Simulation summary

crystal & symmetry & system & method & remark & result \\
\hline
Mg$_{9}$In$_{2}$Sn & P4/mmm & neutral missing indium atom (v$_{In}$), 24-atom cell, μ$_{i}$ = μ$_{i}$(pure element) & PBEsol & - & formation energy 1.47 eV \\
Fe3Ir & - & (100) film, about 8 Å thick ({0001} on the underlying hexagonal axes) & r2SCAN & - & calculated band gap 0.00 eV \\
AgCu$_{2}$PS$_{4}$ & Pmn2$_{1}$ & lead substitutional on copper (Pb$_{Cu}$), site fraction 1/8 & HSE12 & - & calculated gap between filled and empty levels 1.102 eV; net spin moment of the cell 1 μB; largest spin moment on one atom 0.226 μB \\
Sc$_{4}$SiTe$_{3}$ & I4/mmm & - & PBEsol & - & formation energy -1.09 eV per atom \\
Ga2Al3BAs6 & Pm & Si substituting for Ga (site 2 of 2), 1 in 4 & r2SCAN & - & lattice constant a 6.836 Å; lattice constant b 3.899 Å; lattice constant c 9.546 Å; mean distance from the doped site to its 4 nearest neighbours 2.408 Å; change in volume per atom -0.184 % \\
Hf$_{2}$Ni$_{2}$AlAs & I$\bar{4}$2d & - & HSE06 & - & bulk modulus 146 GPa \\
Ta$_{3}$Mo & - & thin (001)-oriented layer, approximately 11 Å thick, {332} in cubic notation, with hafnium replacing the outermost tantalum & r2SCAN & - & density of states within about 0.2 eV of the Fermi level 0.911 states/eV per atom \\
Nb$_{4}$VIr$_{5}$ & P4/mmm & (110) face, film 8.0 angstroms in thickness & HSE06 & - & work function 4.55 eV \\
WNiIrCo & Ama2 & - & r2SCAN & doubtful & formation energy -0.11 eV per atom \\
Ag$_{4}$HgGe$_{2}$S$_{7}$ & Cc & bismuth substitutional on sulfur (Bi$_{S}$) (site 2 of 7), site fraction 1/14 & PBEsol & - & lattice constant a 17.76 Å; lattice constant b 6.825 Å; lattice constant c 10.44 Å; mean distance from the doped site to its 4 nearest neighbours 2.771 Å; change in volume per atom 2.930 % \\
BaFeNiP$_{2}$ & C2 & neutral missing barium atom (v$_{Ba}$), calculated in a cell of 30 atoms & r2SCAN & - & mean outward shift of the defect site's first shell of neighbours -0.003 Å; largest shift of a host atom 0.252 Å \\
Ba$_{3}$FeRuZnO$_{9}$ & P3m1 & - & PBEsol & not the ground state & density of states within about 0.4 eV of the Fermi level 0.440 states/eV per atom; spin polarisation near the Fermi level 28.78 %; largest spin moment on one atom 2.575 μB; energy of mixing from Ba3Ru2ZnO9 and Ba3Fe2ZnO9 in the P-3m1 structure 2.243 meV/atom \\
ZrGa$_{2}$Al & I$\bar{4}$m2 & (100) face, film 5.8 angstroms in thickness & r²SCAN+SOC & - & density of states within about 0.2 eV of the Fermi level 0.744 states/eV per atom \\
CdZn$_{2}$Se$_{2}$Te & P3m1 & (11$\bar{2}$0) face, film 4.2 angstroms in thickness & HSE06 & - & ionization energy 6.24 eV \\
alpha-cristobalite GeO2 & P41212 & - & vdW-DF-cx & - & electron effective mass 0.54 electron masses \\
Hf$_{2}$ZrTi$_{2}$S$_{10}$ & P3m1 & chlorine substitutional on sulfur (Cl$_{S}$) (site 8 of 10), site fraction 1/30 & r²SCAN+rVV10 & doubtful & net spin moment of the cell 0.458 μB; largest spin moment on one atom 0.065 μB \\